Calculated properties

hydroxylated monoclinic ZrO2(-111), with 4.5 bridging OH per nm², after adsorbing 4.5 HF per nm², 1.33 nm² cell
functional: r2SCAN+rVV10
remark: a rebuilt layer, which a real surface needn't reach; from a provisional projection
initial mean ICOHP of intact O–Zr backbonds, surface O later bonded to 1 added H: -4.36 eV
post-modification mean ICOHP of surviving back bonds to Zr at surface O bonded to 1 added H: -2.85 eV